Computed values

Sc2PbSnO6 (R3) by hybrid DFT (HSE06) -> lowest zone-centre optic mode frequency (negative when imaginary) 80.58 cm^-1
Zn2Sn2As3Sb (C2), -2.4% biaxial strain parallel to (001) by DFT-PBEsol -> lowest zone-centre optic mode frequency (negative when imaginary) 48.70 cm^-1
MnCo2Al (Fm-3m), +1.6% biaxial strain in the (001) plane, other dimensions held by HSE12s (remark: doubtful) -> lowest zone-centre optic mode frequency (negative when imaginary) 162.9 cm^-1
LiCuSc2Te4 (I-42m) by HSE12 -> lowest zone-centre optic mode frequency (negative when imaginary) 45.26 cm^-1
HfPtS2Se2 (C2/m) by r2SCAN+rVV10 -> lowest zone-centre optic mode frequency (negative when imaginary) -69.82 cm^-1
PdAlTe4 (C2/m), -2.4% biaxial strain parallel to (001) by DFT-PBEsol -> lowest zone-centre optic mode frequency (negative when imaginary) 62.61 cm^-1
Ag2CdSiTe4 (I-42m) by DFT-PBEsol -> lowest zone-centre optic mode frequency (negative when imaginary) 27.40 cm^-1, average κL at 300 K 1.352 W/mK, phonon thermal conductivity perpendicular to the c-axis at 300 K 1.407 W/mK, lattice thermal conductivity in the c direction at 300 K 1.243 W/mK, average κL at 300 K (isotopically pure) 1.368 W/mK
Cs2ZrBr5I (I4mm) by DFT (r2SCAN) -> lowest zone-centre optic mode frequency (negative when imaginary) 22.91 cm^-1
ScB4N5 (I-4m2) by MACE-MPA-0 (machine-learned potential) -> lowest zone-centre optic mode frequency (negative when imaginary) 91.74 cm^-1
SiF4 (I-43m), at 2 GPa by PET-OMat-S+D3(BJ) (machine-learned potential) -> lowest zone-centre optic mode frequency (negative when imaginary) 148.5 cm^-1
Pt2Si (I4/mmm), +5.4% shear, axes [110] and [001] by DFT-PBEsol -> lowest zone-centre optic mode frequency (negative when imaginary) 136.2 cm^-1
Ag2GaAlS4 (I-4) by PET-OMat-S+D3(BJ) (machine-learned potential) -> lowest zone-centre optic mode frequency (negative when imaginary) 29.14 cm^-1, average κL at 300 K 0.953 W/mK, phonon thermal conductivity perpendicular to the c-axis at 300 K 1.026 W/mK, lattice thermal conductivity in the c direction at 300 K 0.808 W/mK, average κL at 300 K (isotopically pure) 0.956 W/mK
MgNiO2 (I4_1/amd), +1% biaxial strain parallel to (001) by DFT-PBEsol (remark: not the ground state) -> lowest zone-centre optic mode frequency (negative when imaginary) 183.8 cm^-1
fluorite-type LuH2, +4.5% shear, axes [001] and [110] by HISS -> lowest zone-centre optic mode frequency (negative when imaginary) 947.1 cm^-1
Sr4PBiO (I4mm) by DFT-PBEsol -> lowest zone-centre optic mode frequency (negative when imaginary) 56.07 cm^-1
MgH4O2Cl2 (C2/m) by DFT (r2SCAN) -> lowest zone-centre optic mode frequency (negative when imaginary) 39.91 cm^-1, direction-averaged optical dielectric constant 2.470, long-wavelength index of refraction (isotropic average) 1.572